Computed values

Crystal & Symmetry & Functional & Electrons per atom (filled shells, Cu 3d) & Band centre from the Fermi level (filled shells, Cu 3d) [eV] & Electrons per atom (filled shells, Ga 4s) & Band centre from the Fermi level (filled shells, Ga 4s) [eV] & Electrons per atom (filled shells, Ga 4p) & Band centre from the Fermi level (filled shells, Ga 4p) [eV] \\
\hline
Cu3 Ga1 Sr3 & C2/m, no. 12 & r2SCAN & 9.8 & -3.00 & 1.6 & -6.21 & 3.2 & -2.08 \\